Calculations on a Ga atom (neighbours O at 1.86, 1.88, 1.93 and 1.97 Å; nearest metal Ga at 2.77 Å; 2.04 Å from the defect) at an O vacancy (charge +1; the missing O was bonded to 2 Ga and 2 Zn; nearest metals Ga at 1.8 Å, Ga at 2.0 Å, Zn at 2.5 Å, Zn at 2.5 Å and Zn at 2.8 Å) in amorphous GaZnO_x (Ga/Zn = 2/1) with LAK on r2SCAN geometries (remark: not checked against measurements; a learned potential made the glass; the isotropic part lacks core polarization; this form is never the stable one in HSE06) yield a ⁶⁹Ga isotropic hyperfine coupling constant of 691 MHz, a smallest-magnitude principal value of the ⁶⁹Ga hyperfine tensor of 661 MHz, a ⁶⁹Ga HFC tensor principal value of intermediate magnitude of 661 MHz and a largest-magnitude principal component of the gallium-69 hyperfine interaction of 751 MHz.
With binary-encounter-Bethe (BEB) theory on Hartree-Fock orbitals with an ωB97M-V threshold, we obtain for gaseous AuCl(C2H4) (name: chloro(ethylene)gold) (remark: not checked against measurements; Hartree-Fock's electronic state may differ from DFT's) a Maxwellian EII rate coefficient at kT_e = 2 eV of 4.2e-16 m³/s, a Maxwellian EII rate coefficient at kT_e = 3 eV of 3.2e-15 m³/s, a Maxwellian EII rate coefficient at kT_e = 5 eV of 2e-14 m³/s and a Maxwellian EII rate coefficient at kT_e = 10 eV of 1e-13 m³/s.
With HISS, we obtain for an O vacancy near the interface of amorphous Al2O3 on amorphous InGaZn4O7 (6.4 Å into the amorphous InGaZn4O7 from interface 1) (remark: one site in one model; a metastable level in HSE06; the same calculation in HSE06 missed its lab check) an ε(+1/0) − E_VBM, a-InGaZn4O7 of 2.29 eV.
Calculations on the fcc Ir(111) / 2 atomic planes of hcp Ti(0001) / fcc Ir(111) junction (listed from the bottom up, matched at 16:13:16 surface cells, strained by up to 1.8%, each crystal's close-packed rows turned from the last one's by 14° then 14°, the two leads aligned) with PBEsol + Landauer transport (remark: the same calculation in r2SCAN missed its lab check on sharp joins of pure metals; an idealized interface; a layer is distorted or partly rebuilt; its magnetic state is unsure; a lower structure may exist) yield a spin-up specific resistance of 3.27 fΩ m² and a RA_↓ of 3.27 fΩ m².
With RPBE ΔSCF on r2SCAN+rVV10 geometries, we obtain for a surface Mo atom (bonded to 2 O and 10 Mo, and to N of the adsorbate; 1.0 Å below the adsorbate-free surface's top heavy atom) beside intact adsorbed HfCp(NMe2)3 on half-monolayer (2×1) phase of O in triply coordinated sites on Mo(110) (coverage 0.89 per nm²) (remark: its lab check passed, but had no case like this; at best metastable, as a reacted form is lower) a Mo 3d5/2 core-level binding energy (CLBE, Fermi-level reference, aligned to one measured peak) of 228.34 eV and a ΔEB(Mo 3d5/2) relative to the substrate line of 0.45 eV.
Calculations on B_Si-Ni_i in diamond cubic Si in Fd-3m, no. 227 (net spin 1 μB at charge 0 and 0 μB at charge -1) with HSE yield an E(−/0) - E_VBM of 0.55 eV and an E_CBM - E(−/0) of 0.59 eV.
Calculations on gaseous ZrI3 (10 Pa in 100 Pa of N2) with unimolecular rate theory on ωB97M(2)//PBE0-D3(BJ) (remark: the same calculation in ωB97M-V missed its lab check on main-group rates; a ground state's spin is unsure) yield a log k upper limit (base 10, k in s⁻¹) for total one-step unimolecular decomposition at 100 °C of -35.9, a log k upper limit (base 10, k in s⁻¹) for total one-step unimolecular decomposition at 200 °C of -25.6, a log k upper limit (base 10, k in s⁻¹) for total one-step unimolecular decomposition at 300 °C of -19.1 and a log k upper limit (base 10, k in s⁻¹) for total one-step unimolecular decomposition at 400 °C of -14.5.
With PBEsol ΔSCF on r2SCAN+rVV10 geometries, we obtain for a surface Al atom (bonded to 4 O, and to C of the adsorbate; 1.5 Å below the adsorbate-free surface's top heavy atom) beside reacted AlMe3 (split into C2H6Al (on O) and CH3 (on Al)) on amorphous Al2O3 with 7.2 OH per nm² (coverage 0.90 per nm²) (remark: its lab check passed, but had no case like this; one small patch, and a learned potential made the glass; the surface is metastable, as it has a lower form; its calibration, in a metal, may not carry over; other products may be lower) an Al 2p3/2 binding energy (referenced to the vacuum level of the adsorbate-free surface, calibrated to one measured line) of 78.70 eV.
Calculations on the bound Cl–vacancy pair, with the vacancy on the Ni site, in Ni3Al in Pm-3m, no. 221 with r²SCAN (remark: not checked against measurements; run without spin, though r2SCAN would give the crystal moments; the small cell strains the interstitial, raising its energy) yield a log10 of the vacancy concentration per host atom required to trap 50% of the Cl at 100 °C of -48.4, a log10 of the vacancy concentration per host atom required to trap 50% of the Cl at 400 °C of -27.0 and a log10 of the vacancy concentration per host atom required to trap 50% of the Cl at 800 °C of -17.0.
Calculations on the band of the O-H stretch of hydrogen-bonded OH bonded to Si (one mode per cell) at the reacting site after the step O-H* + HfCl4 → O-HfCl3* + HCl on amorphous SiO2 with 4.1 OH per nm² (1.5 nm² cell) with GGA-PBEsol (remark: such values missed their lab check in r2SCAN+rVV10; one small patch, and a learned potential made the glass; the product may have lower forms) yield a harm. freq. of 3317 cm⁻¹.
Calculations on Na on Zr's site in ZrN in Fm-3m with RPBE on r2SCAN geometries (remark: not checked against measurements) yield a solution energy of Na relative to bulk Na and bulk Zr of 2.08 eV.
Calculations on gaseous TaMe (name: methyltantalum) with ωB97X-D3(BJ) yield a charge on the Ta atom from Hirshfeld population analysis (HPA) of 0.15 e, a Hirshfeld (stockholder) charge of the coordinated methyl group of -0.15 e, a Hirshfeld spin on Ta of 1.95 and a sum of Hirshfeld atomic spin populations over the methyl ligand of 0.05.
Calculations on the reaction Rh(Me-amd)(CO)2* + H* → Rh(CO)2* + HMe-amd* on Si-terminated MnP-type RhSi(011) (axes b < a < c) (HMe-amd: N,N'-dimethylacetamidine, Me-amd: N,N'-dimethylacetamidinate) with rev-vdW-DF2 (remark: this method missed its lab check) yield an Ea relative to separately adsorbed reactants of 0.51 eV.
With GGA-PBEsol, we obtain for layered hexagonal (held flat) AlN with In on 16.7% of the cation sites, with the dopants confined to every second basal plane (stress-free, Al40In8N48 cell) (remark: the same calculation in HSE06 missed its lab check) a theoretical bandgap energy (counting any defect levels) of 2.2 eV.
Calculations on a Cl atom (bonded to Al of the surface; accepting an H bond from F) of reacted HCl (split into Cl (on Al) and H (on F)) on AlN(0001) with 3/4 ML of F (1 ML = one per top-layer Al atom) (coverage 1.00 per nm²) with PBEsol ΔSCF on r2SCAN+rVV10 geometries (remark: its lab check passed, but had no case like this; the slab has an unscreened polarization field; the slab's own field lowers the top's lines by roughly 0.55 eV against the substrate's; other products may be lower) yield a Cl 2p3/2 binding energy (referenced to the vacuum level of the adsorbate-free surface, calibrated to one measured line) of 205.66 eV.
With LAK on r2SCAN geometries, we obtain for an O atom (bonded to 3 In and 1 Zn; to 2 In and 1 Zn without the defect; 2.65 Å from the defect) at an O vacancy (charge +2; the missing O was bonded to 2 In and 2 Zn; nearest metals In at 2.2 Å, Zn at 2.3 Å, Zn at 2.4 Å, In at 2.6 Å and Zn at 3.4 Å) in amorphous InZnO_x (In/Zn = 1/2) (remark: such values missed their lab check; a learned potential made the glass; includes a lasting rearrangement of the glass) a ¹⁷O quadrupolar coupling constant C_Q of -2.19 MHz.
With r2SCAN+rVV10, we obtain for a surface Al atom (bonded to 6 Ru and 2 Al, and to F of the adsorbate; 0.1 Å above the adsorbate-free surface's top heavy atom; one of 2 alike) beside intact adsorbed MoF6 on bare RuAl(110) (coverage 1.00 per nm²) (remark: partly dissociated, with a bond stretched by over 18%; at best metastable, as a reacted form is lower) a d_min(Al–Ru) of 2.50 angstrom, a largest bonded Al–Ru distance of 2.73 angstrom, a d_min(Al–Al) of 2.91 angstrom, a maximum bond distance r_max(Al–Al) of 3.01 angstrom and a substrate–adsorbate bond distance d(Al–F) of 1.85 angstrom.
With LAK + Boltzmann transport with a constant mean free path, we obtain for Pd3Be in Cmcm, no. 63 (r2SCAN structure, axes a < c < b) (remark: the same calculation in r2SCAN missed its lab check) a Hall carrier density at 295 K from the absolute value of the average Hall coefficient of 3.66 ×10²² cm⁻³ and a Hall mobility μH at 295 K per nanometer of mean free path of 1.43 cm²/Vs.
Calculations on Al_i in amorphous Y2O3 (mean over cells' lowest sites) with r2SCAN+rVV10 on r2SCAN geometries (remark: not checked against measurements; a learned potential made the glass; charge or spin leaves the guest in some cells; a charge between them is left out, as it didn't stay on the guest) yield an E(+/3+) - E_VBM of 3.39 eV.
With LAK on r2SCAN geometries, we obtain for an O atom (neighbours Zn at 1.91 Å (which has 4 O), Ga at 1.93 Å (4 O), Zn at 2.14 Å (5 O), In at 2.15 Å (6 O); 3.28 Å from the defect) at an O vacancy (charge +1; the missing O was bonded to 1 In, 1 Ga and 1 Zn; nearest metals Ga at 2.0 Å, Zn at 2.0 Å, In at 2.9 Å, Ga at 3.1 Å and Ga at 3.2 Å) in amorphous multicomponent oxide with In, Ga and Zn cations in a mole ratio of 1:2:1 (remark: not checked against measurements; a learned potential made the glass; this form is never the stable one in HSE06) a ¹⁷O a_iso of -26.5 MHz, an oxygen-17 principal hyperfine parameter A of smallest magnitude of -18.7 MHz, a ¹⁷O hyperfine principal value (intermediate in magnitude) of -18.8 MHz and a largest-magnitude principal value of the ¹⁷O hyperfine tensor of -42.2 MHz.
Calculations on the gas-phase reaction [BH2Et]2 → 2 BH2Et with ωB97M(2)//PBE0-D3(BJ) (remark: not checked against measurements) yield a ΔH_298K of dissociation of 133.9 kJ mol⁻¹.
Calculations on a pair of neutral Ba and Hg atoms in vacuum (lowest electronic state found, head-on collision, by centre-of-mass energy) with scalar-relativistic PBE0 (remark: not checked against measurements) yield a distance of closest approach r0 at E = 1 eV of 2.702 angstrom, a distance of closest approach r0 at E = 3 eV of 2.341 angstrom, a distance of closest approach r0 at E = 10 eV of 1.947 angstrom, a distance of closest approach r0 at E = 30 eV of 1.623 angstrom, a distance of closest approach r0 at E = 100 eV of 1.304 angstrom and a distance of closest approach r0 at E = 300 eV of 1.045 angstrom.
Calculations on Zn_Si in sinoite (Si2N2O) (charge +1, spin 3/2, about C1 symmetry, nucleus: O with 1 Si at 1.58 Å and 1 Zn at 1.81 Å, 2.97 Å from the atom with the most spin) with PBEsol on HSE06 geometries (remark: not fully relaxed) yield a ¹⁷O A_iso of -1.83 MHz, a ¹⁷O dipolar hyperfine coupling T (A∥ = a_iso + 2T) of -5.31 MHz, an oxygen-17 quadrupole coupling constant (QCC) of -4.28 MHz and a site spin magnetisation (Voronoi-cell integration) of 0.115 electrons.
With HSE06 on r2SCAN+rVV10 geometries, we obtain for RP-phase Sr4Ti3O10 ((001) film at -2% biaxial strain, space group Cmce) (remark: not checked against measurements) a theoretical bandgap energy of 3.6 eV.
With rev-vdW-DF2, we obtain for CCHOH adsorbed on Ir(111) (remark: this method missed its lab check) a ΔE_form with CH4, H2O and H2 gases as the energy reference of 1.85 eV.
Calculations on the reaction O-H* + Hf(MeCp)2Me(OMe) → O-Hf(MeCp)2Me* + MeOH (Hf(MeCp)2Me(OMe) = methoxo(methyl)bis(methylcyclopentadienyl)hafnium) at a full inhibitor layer of butanethiol (bound by BuSH + OH* → C4H9S* + H2O; 3.3 per nm²), less one molecule per cell, on amorphous HfO2 with 6.7 OH per nm² (1.19 nm² cell) with r2SCAN+rVV10 (remark: not checked against measurements; one patch of a glass that a learned potential made) yield a transition-state level, with the zero of energy at the separated reactants of -0.49 eV, a transition-state energy relative to the adsorbed state of 0.42 eV, an inhibitor-induced shift in transition-state energy (inhibited minus uninhibited surface, each at its best site) of 0.22 eV, a reaction energy to the adsorbed products, relative to the separated reactants of -0.62 eV and a net reaction energy with reactants and products at infinite separation of 0.11 eV.
Calculations on substitutional Si on the Sc site at the Al3Sc(111)/Ru(0001) coincidence interface (one solute atom per 0.87 nm², matched at 3:13 surface cells, rotated by 16.1°, Ru strained by 2.7% and 2.7%) with GGA-PBEsol (remark: the same calculation in r2SCAN missed its lab check; an idealized interface, with no sites tried inside the Ru; the conductor would break within itself first) yield a change in ideal work of separation per segregant atom, Rice-Wang thermodynamic model, segregant on the Al3Sc fracture surface (negative if embrittling) of 0.81 eV.
With HISS + one-dimensional multiphonon theory with HSE06 coupling, we obtain for As on O's site in beta-Ga2O3 in C2/m (on the O site with 3 Ga neighbours at a mean 1.87 Å, net spin 1 μB at charge +2 and 0 μB at charge +1, in a metastable form at charge +2) (remark: one charge is never the lowest (negative U); from an extrapolated curve; other routes probably dominate; depends on where the coupling is taken; such values missed their lab check badly, and real capture can be far faster) a direct multiphonon electron capture cross-section at 300 K, charge state +2 of 5.9e-24 cm².
With HSE06 on r2SCAN geometries, we obtain for a Zn atom (bonded to 4 O; 2.86 Å from the defect) at interstitial H (charge -1; as H on metal; nearest metals Zn at 1.8 Å, In at 1.9 Å, Zn at 2.9 Å, Ga at 3.0 Å and Zn at 3.2 Å) in amorphous multicomponent oxide with In, Ga and Zn cations in a mole ratio of 1:1:2 (remark: such values missed their lab check; a learned potential made the glass; usually not the lowest form at this charge) a ⁶⁷Zn quadrupole coupling constant (C_Q) of -23.6 MHz.
Calculations on the 6-cation-layer free-standing (0001) slab of hexagonal wurtzite ZnO (P63mc) (2×2 cell, with 2 × (NH2⁻ added on the positive face and H⁺ added on the negative face) per 36 Å² cell) with PBEsol on r2SCAN+rVV10 geometries (remark: not checked against measurements) yield a surface energy per unit area (mean of both faces, relative to the crystal and free NH3 at 0 K) of 0.6 J m⁻² and an energy with respect to bulk wurtzite (P63mc) and gas-phase NH3 at 0 K of 107.4 meV per cation.
Calculations on the aqueous species C6H5N3 (singlet, protonated at ring N; ligand, in any protonation state: benzotriazole) with B3LYP-D4/C-PCM with no outer waters yield a largest harmonic vibrational wave number ν̃ of 3591 cm⁻¹.
Calculations on a-InGaZnO (In:Ga:Zn = 4:1:1) with one O atom replaced by Cl (at an O site originally bonded to Ga at 2.07 Å, In at 2.18 Å, In at 2.19 Å, In at 2.20 Å, Fermi level at the conduction band minimum, against ½Cl2 and ½O2) with HSE06 (relaxed in HSE06) (remark: a learned potential made the glass; not checked against measurements; one site in one model) yield an E_form, charge state +1 of 2.29 eV.